DFT results

Hf4Zr3Ti3CuRh in R3m was studied in SOGGA (remark: doubtful: the cell and its end members may not have kept one structure), where its mixing enthalpy with respect to R3̄m Hf₄Zr₃Ti₃Rh₂ and R3̄m Hf₄Zr₃Ti₃Cu₂ equals -4.248 meV atom⁻¹.